Formula, Case, Functional, Remark, Metal-ion effective charge averaged over its polar off-centering [e]
"an SnS-type monolayer of PbSnTe2 (Sn and Te above, Pb and Te below)", relaxed from a polar start, r2SCAN+rVV10, not checked against measurements, 6.2